Calculated properties

At the PET-OMAD-S+D3(BJ) (machine-learned potential) level, HfSnSSe3 (space group P3m1) (biaxial ε∥ = -1.5%, (0001) plane) shows an energy difference ΔE with respect to the unstrained lattice of 4.520 meV/atom and a mean in-plane stress σ∥ (positive = tensile) of -2.193 GPa.
At the CHGNet 0.3.0+D3(BJ) (machine-learned potential) level, beta-tin nitride (-4.5% [0001] uniaxial strain, lateral dimensions fixed) shows an energy difference ΔE with respect to the unstrained lattice of 18.88 meV/atom and a σ_uniaxial (tensile > 0) of -8.456 GPa.